{"formula": "β-Sn", "case": "(110) facet, 8.4 Å thick", "xc": "LDA", "DOS within ~0.2 eV of EF [states/eV per atom]": 0.719}
{"formula": "monoclinic ordered Hf₀.₅Ti₀.₅Ge₀.₅Si₁.₅", "sg": "C2, No. 5", "case": "(100) facet, 8.7 Å thick", "xc": "GGA-PBE", "vacuum work function [eV]": 4.10}
{"formula": "rhombohedral SnCSi₆", "sg": "R3m, No. 160", "xc": "GGA-PBEsol", "remark": "doubtful: it includes the strain energy of another functional's geometry", "enthalpy of formation [eV per atom]": 0.28}
{"formula": "hexagonal hafnium sulfide Hf₂S", "sg": "P6₃/mmc, No. 194", "case": "(101̄0) facet, 8.7 Å thick", "xc": "GGA-PBEsol", "vacuum work function [eV]": 3.95}
{"formula": "monoclinic ordered Sc₀.₆Al₀.₄N", "sg": "C2/m, No. 12", "case": "neutral nitrogen vacancy (next to 1 Al and 5 Sc), supercell size: 30 atoms", "xc": "GGA-PBEsol", "average outward relaxation of the first-neighbor shell around the defect [Å]": 0.060, "largest host-atom relaxation distance [Å]": 0.084}
{"formula": "rhombohedral gallium aluminum oxide GaAlO₃", "sg": "R3, No. 146", "case": "neutral gallium vacancy (6-fold site), supercell size: 40 atoms", "xc": "GGA-PBEsol", "average outward relaxation of the first-neighbor shell around the defect [Å]": 0.104, "largest host-atom relaxation distance [Å]": 0.534}
{"formula": "cubic BaTiO₃", "case": "neutral barium vacancy, 40-atom cell, μi = μi(pure element)", "xc": "rSCAN", "remark": "doubtful: it includes the strain energy of another functional's geometry", "E_f [eV]": 9.62}
{"formula": "trigonal LaSc₃B₄O₁₂", "case": "germanium dopant on a boron site (site 1 of 2), x_Ge = 25%", "xc": "GGA-PBE", "M_tot per cell [Bohr magnetons]": 1, "maximum spin magnetic moment on a single atom [Bohr magnetons]": 0.528}
{"formula": "ordered In₀.₅Al₀.₅Se", "case": "two-dimensional structure", "xc": "GGA-PBEsol", "mean nearest-neighbour distance [Å]": 2.551, "thickness excluding van der Waals radii [Å]": 3.437, "a-axis lattice constant [Å]": 3.863, "lattice parameter b [Å]": 10.53, "average bond length from Al to its 4 closest atoms [Å]": 2.516}
{"formula": "orthorhombic gallium aluminum arsenide Ga₂AlAs₃", "sg": "Imm2, No. 44", "xc": "GGA-PBE", "atomic volume [Å³ per atom]": 23.7}
{"formula": "cubic CoSbS", "sg": "P2₁3, No. 198", "case": "(001) facet, 11.5 Å thick", "xc": "r²SCAN", "remark": "doubtful: it includes the strain energy of another functional's geometry", "surface energy σ [J m⁻²]": 1.00}
{"formula": "MgGeO3", "sg": "C2/m", "case": "(001) surface, 18.7 Å film", "xc": "MACE-MPA-0 (machine-learned potential)", "surface energy σ [J m⁻²]": 0.64}
{"formula": "monoclinic ZrWN₂O₂", "sg": "Pc, No. 7", "xc": "PET-MAD-S 1.6 (machine-learned potential)", "GH [GPa]": 93.95, "Hill-averaged Young's modulus [GPa]": 241.0}
{"formula": "rock salt AlAs", "sg": "Fm3̄m, No. 225", "case": "(001) facet, 5.2 Å thick", "xc": "r²SCAN", "surface energy σ [J m⁻²]": 0.38}
{"formula": "orthorhombic lithium tantalum oxide LiTaO₃", "sg": "Cmcm, No. 63", "xc": "GGA-PBEsol", "a-axis lattice constant [Å]": 6.590, "lattice parameter b [Å]": 7.512, "unit-cell parameter c [Å]": 5.629, "density [g/cm3]": 5.623, "mean nearest-neighbour distance [Å]": 1.901, "minimum atomic pair distance r_min [Å]": 1.795, "lab value": "LiTaO3 (3m, R3c): density = 7.45 g/cm³ (single crystal)"}
{"formula": "FePTe₃", "case": "neutral phosphorus on the tellurium site in a sheet, 30-atom cell, μi = μi(pure element)", "xc": "GGA-PBE", "E_f [eV]": -0.02}
{"formula": "rhombohedral sodium chromium selenide NaCrSe₂", "sg": "R3̄m, No. 166", "case": "vanadium dopant on a chromium site, 1 out of 7", "xc": "MACE-MPA-0 (machine-learned potential)", "energy of substitution [eV]": -0.27}
{"formula": "MoO₃-II", "sg": "P2₁/m, No. 11", "case": "two-dimensional structure, 2L", "xc": "vdW-DF-C09", "CBM effective mass [m0]": 0.66}
{"formula": "monoclinic Li₆SbAsO₈", "sg": "P2, No. 3", "case": "neutral lithium vacancy (site 4 of 6), supercell size: 32 atoms", "xc": "GGA-PBEsol", "theoretical largest Eg near the Fermi energy [eV]": 3.045, "theoretical HOMO-LUMO gap [eV]": 0.000}
{"formula": "hexagonal manganese boride MnB₂", "sg": "P6/mmm, No. 191", "case": "cobalt dopant on a manganese site, 1 out of 8", "xc": "MACE-MPA-0 (machine-learned potential)", "energy of substitution [eV]": 0.92}
{"formula": "rhombohedral InSbSeTe₂", "sg": "R3m, No. 160", "case": "two-dimensional structure, thickness 1 layer", "xc": "r²SCAN", "remark": "doubtful", "electron affinity χ [eV]": 4.23}
{"formula": "monoclinic tantalum tungsten sulfide TaWS₄", "sg": "Cm, No. 8", "xc": "MS2", "DOS within ~0.4 eV of EF [states/eV per atom]": 0.313}
{"formula": "Al2AsSb", "sg": "P3m1", "xc": "MACE-MPA-0 (machine-learned potential)", "GH [GPa]": 28.73, "Hill-averaged Young's modulus [GPa]": 74.52, "second-order elastic constant C11 [GPa]": 97.29, "second-order elastic constant C12 [GPa]": 41.93, "second-order elastic constant C13 [GPa]": 38.00, "second-order elastic constant C33 [GPa]": 121.1}
{"formula": "TaNbWSi6", "sg": "P2", "case": "Ge substituting for Si (next to 1 Nb, 9 Si, 1 Ta and 3 W), 1 in 24", "xc": "GGA-PBEsol", "energy of substitution [eV]": 0.55}